Simulation summary

| Crystal | Space group | Case | Theory | Result |
|---|---|---|---|---|
| CsFeGaF6 | P312 | (11-20) surface, 10.8 Å film | HSE06 | magnetic moment per atom 0.4 μB per atom |
| Ni5Cu3In4 | P2/m, No. 10 | - | r2SCAN | lattice constant a 5.280 angstrom; cell length b 4.039 angstrom; c 7.933 angstrom |